DFT results

Q: What does r²SCAN give for ScAs$_{2}$S$_{4}$I (P4/mmm) (in the ScSb$_{2}$S$_{4}$I lattice)?
A: The N(E) within ~0.2 eV of E$_{F}$ is 0.520 states/eV per atom.